Computed values

[r2SCAN+rVV10] orthorhombic NbPTe₃Se (space group Cmmm): formation energy = -0.28 eV/atom
[r²SCAN] orthorhombic W₂CuSn (space group Pmm2): formation energy = 0.08 eV/atom
[r²SCAN] orthorhombic TiPtCu₂ (space group Pmn2₁): formation energy = -0.50 eV/atom
[r2SCAN+rVV10] trigonal Mn₃N₄ (space group P-3m1): formation energy = -0.31 eV/atom